orthorhombic TaNiCu2 (space group Pmmn, no. 59); r²SCAN; average imaginary part of the interband relative permittivity (800–2500 nm): 27
Pd3Ag2As2 (space group C2/m); r²SCAN; average imaginary part of the interband relative permittivity (800–2500 nm): 38
orthorhombic ScRuCuIn (space group Pmmm, no. 47); r²SCAN; average imaginary part of the interband relative permittivity (800–2500 nm): 21
orthorhombic La4RhPd3 (space group Pmm2, no. 25); r²SCAN; average imaginary part of the interband relative permittivity (800–2500 nm): 20
La2Cu3AgAs4 (space group P-4m2); r²SCAN; average imaginary part of the interband relative permittivity (800–2500 nm): 15
tetragonal Ca2Zn4InGa3 (space group P-4m2, no. 115); r²SCAN; average imaginary part of the interband relative permittivity (800–2500 nm): 18
ScRhCuZn (space group I-4m2); r²SCAN; average imaginary part of the interband relative permittivity (800–2500 nm): 29
hexagonal La2NiPdSb2 (space group P-6m2, no. 187); r²SCAN; average imaginary part of the interband relative permittivity (800–2500 nm): 16
monoclinic MoZn (space group P21/m, no. 11); r²SCAN; average imaginary part of the interband relative permittivity (800–2500 nm): 37
hexagonal AgNiSe2 (space group P63/mmc, no. 194); r²SCAN; average imaginary part of the interband relative permittivity (800–2500 nm): 15
MgPd6Pt2 (space group P42/mnm); r²SCAN; average imaginary part of the interband relative permittivity (800–2500 nm): 53
tetragonal MgZrBi2 (space group P4/mmm, no. 123); r2SCAN+rVV10; average imaginary part of the interband relative permittivity (800–2500 nm): 37
tetragonal VFe6Rh (space group P4/mmm, no. 123); r²SCAN; average imaginary part of the interband relative permittivity (800–2500 nm): 36
LaCu2SnSb (space group P4/nmm); r²SCAN; average imaginary part of the interband relative permittivity (800–2500 nm): 26
orthorhombic Cu2Au2Ga (space group Cmc21, no. 36); r²SCAN; average imaginary part of the interband relative permittivity (800–2500 nm): 51
tetragonal RuRh2Al3 (space group P4/mmm, no. 123); r²SCAN; average imaginary part of the interband relative permittivity (800–2500 nm): 22
tetragonal La2CoIrN (space group P4/mmm, no. 123); r²SCAN; average imaginary part of the interband relative permittivity (800–2500 nm): 31
Ir3Ga4 (space group R-3m); r²SCAN; average imaginary part of the interband relative permittivity (800–2500 nm): 28
orthorhombic MnFe5 (space group Cmmm, no. 65); r²SCAN; average imaginary part of the interband relative permittivity (800–2500 nm): 25
orthorhombic ScCo2B6 (space group Immm, no. 71); r²SCAN; average imaginary part of the interband relative permittivity (800–2500 nm): 23
orthorhombic HfWCr (space group Imma, no. 74); r²SCAN; average imaginary part of the interband relative permittivity (800–2500 nm): 38
orthorhombic YPt4Al (space group Cmmm, no. 65); r²SCAN; average imaginary part of the interband relative permittivity (800–2500 nm): 46
Hf3Pt4 (space group R-3); r²SCAN; average imaginary part of the interband relative permittivity (800–2500 nm): 43
La3Ni2Ga7 (space group R-3m); r²SCAN; average imaginary part of the interband relative permittivity (800–2500 nm): 35
La2Ni4PdP3 (space group P-4m2); r²SCAN; average imaginary part of the interband relative permittivity (800–2500 nm): 23
USc2NbC4 (space group P2/m); r²SCAN; average imaginary part of the interband relative permittivity (800–2500 nm): 12
monoclinic Sc2TaWC4 (space group P2/m, no. 10); r²SCAN; average imaginary part of the interband relative permittivity (800–2500 nm): 11
Pd5Cu7 (space group C2/m); r²SCAN; average imaginary part of the interband relative permittivity (800–2500 nm): 31
tetragonal HfFeGe (space group I4/mmm, no. 139); r²SCAN; average imaginary part of the interband relative permittivity (800–2500 nm): 29
rhombohedral LaMg2Pd2Sn2 (space group R-3m, no. 166); r²SCAN; average imaginary part of the interband relative permittivity (800–2500 nm): 26
monoclinic Ag2ScSn3Se6 (space group C2/m, no. 12); r²SCAN; average imaginary part of the interband relative permittivity (800–2500 nm): 6.3
Mg5TiIr6 (space group Immm); r²SCAN; average imaginary part of the interband relative permittivity (800–2500 nm): 31